Formula & Symmetry & Method & Result \\
\hline
cubic NaCaAlH$_6$ & F$\bar{4}$3m & r2SCAN & highest zero-field quadrupole resonance frequency of the H nuclei 0.027 MHz \\
Sr2NiZrO6 & Fm-3m & r2SCAN+U & highest zero-field quadrupole resonance frequency of the O nuclei 2.00 MHz \\
trigonal NaCaVCl$_6$ & P$\bar{3}$1c & r2SCAN+U+rVV10 & highest zero-field quadrupole resonance frequency of the Cl nuclei 9.19 MHz \\
AgMg2GaTe4 & I-42m & r2SCAN+rVV10 & highest zero-field quadrupole resonance frequency of the Ga nuclei 0.231 MHz; main component V$_{zz}$ of the EFG tensor at Te 27.7 ×10²¹ V/m²; electric field gradient asymmetry η at the tellurium nucleus 0.06 \\
cubic Fr$_2$NaScCl$_6$ & Fm$\bar{3}$m & r2SCAN+rVV10 & highest zero-field quadrupole resonance frequency of the Cl nuclei 5.68 MHz \\
rhombohedral CaAgAu$_4$In$_2$ & R$\bar{3}$m & r2SCAN & highest zero-field quadrupole resonance frequency of the In nuclei 26.8 MHz \\
elpasolite Cs2NaScBr6 & Fm-3m & r2SCAN+rVV10 & highest zero-field quadrupole resonance frequency of the Br nuclei 46.5 MHz \\
cubic Ba$_2$RhPaO$_6$ & Fm$\bar{3}$m & r2SCAN & highest zero-field quadrupole resonance frequency of the O nuclei 1.06 MHz \\
Ba2ScRhO6 & Fm-3m & r2SCAN & highest zero-field quadrupole resonance frequency of the O nuclei 1.50 MHz \\
Rb2MgGeCl6 & Fm-3m & r2SCAN+rVV10 & highest zero-field quadrupole resonance frequency of the Cl nuclei 9.69 MHz \\
Fr2CuInCl6 & Fm-3m & r2SCAN+rVV10 & highest zero-field quadrupole resonance frequency of the Cl nuclei 15.3 MHz \\
CaRhGaGe2 & I-4m2 & r2SCAN & highest zero-field quadrupole resonance frequency of the Ga nuclei 1.82 MHz; main component V$_{zz}$ of the EFG tensor at Ge 5.71 ×10²¹ V/m²; electric field gradient asymmetry η at the germanium nucleus 0.98; Ge NQCC (absolute value) 27.1 MHz; highest zero-field quadrupole resonance frequency of the Ge nuclei 4.13 MHz \\
Ba2InNbO6 & Fm-3m & r2SCAN & highest zero-field quadrupole resonance frequency of the O nuclei 0.636 MHz \\
cubic RbCaIrH$_6$ & F$\bar{4}$3m & r2SCAN & highest zero-field quadrupole resonance frequency of the H nuclei 0.061 MHz \\
cubic Ag$_3$BiO$_4$ & P$\bar{4}$3n & r2SCAN & highest zero-field quadrupole resonance frequency of the O nuclei 0.734 MHz \\
K2LiLuCl6 & Fm-3m & r2SCAN+rVV10 & highest zero-field quadrupole resonance frequency of the Cl nuclei 3.92 MHz \\
cubic Ba$_2$NiPaO$_6$ & Fm$\bar{3}$m & r2SCAN+U & highest zero-field quadrupole resonance frequency of the O nuclei 0.924 MHz \\
cubic Ba$_2$RuIrGa$_6$ & Fm$\bar{3}$m & r2SCAN & highest zero-field quadrupole resonance frequency of the Ga nuclei 42.6 MHz \\
cubic Ba$_2$PbUO$_6$ & Fm$\bar{3}$m & r2SCAN & highest zero-field quadrupole resonance frequency of the O nuclei 0.164 MHz \\
cubic Fr$_2$RbAlCl$_6$ & Fm$\bar{3}$m & r2SCAN+rVV10 & highest zero-field quadrupole resonance frequency of the Cl nuclei 9.70 MHz \\
Pb2YSbO6 & Fm-3m & r2SCAN & highest zero-field quadrupole resonance frequency of the O nuclei 0.851 MHz \\
Ba2CaCrO6 & Fm-3m & r2SCAN & highest zero-field quadrupole resonance frequency of the O nuclei 0.468 MHz \\
RbBaRhH6 & F-43m & r2SCAN & highest zero-field quadrupole resonance frequency of the H nuclei 0.053 MHz \\
cubic Sr$_2$NiMoO$_6$ & Fm$\bar{3}$m & r2SCAN+U & highest zero-field quadrupole resonance frequency of the O nuclei 0.489 MHz \\